First-principles data

Within r²SCAN, sodium substituting for zinc complexed with silver substituting for zinc in ZnO (in its lowest form at each charge) (remark: a doubtful electronic state; not checked against measurements) is found to have a (1-/0) acceptor level above the valence band of 0.23 eV, a ∂(ε(0/-1) − E_VBM)/∂P of -1 meV/GPa and a pressure derivative of the (0/-1) level depth below the conduction-band minimum of 12 meV/GPa.

Within B3LYP-D4/C-PCM, Ga–O bond scission in Ga(OH)2(H2O)–OIn(OH)2(H2O) (cluster model of In-, Ga-, Zn- or Sn-based oxides like IGZO or ITO) by HCl in water (3 further explicit waters, etchant at 1 mol/L, its parts already together, a path on which the metal first binds the new group) (remark: this method missed its lab check; the metal has fewer neighbors than in many solids, so may react far more easily than its film; the metal may hold too few waters; ωB97M-V's barriers on metals are below measured ones; forms with a further bridge, which can be much lower, were left out) is found to have a free energy difference at 25 °C between the two points that fix the ωB97M-V barrier (upper minus lower) of 34.4 kJ mol⁻¹.